Simulation summary

An O atom (bonded to 2 In and 3 Zn; to 2 In and 2 Zn without the defect; 3.75 Å from the defect) at interstitial H (charge +1; as a hydroxyl; nearest metals Zn at 2.4 Å, Zn at 2.5 Å, In at 2.6 Å, Ga at 2.9 Å and In at 3.0 Å) in a-InGaZnO4 obtained at a quenching rate of 3 K ps⁻¹ was studied in DFT-r2SCAN (remark: not checked against measurements; a learned potential made the glass; includes a lasting rearrangement of the glass; without the cell's charged background, about 0.2 eV higher per unit of positive charge; with the core hole its sign may differ), where its O 1s binding energy shift without final-state effects, relative to the O average in the defect-free film equals -0.05 eV and its ΔE_B(O 1s, initial state) with respect to the same site in the defect-free cell equals 0.08 eV.